ωB97M-V//ωB97X-D3(BJ) gives the gas-phase ion-pair formation e⁻ + SH(OMe) → SH⁻ + OCH3⁺ (rearranged) + e⁻ (remark: not checked against measurements) a 0 K thermochemical limit for the reaction of 7.44 eV.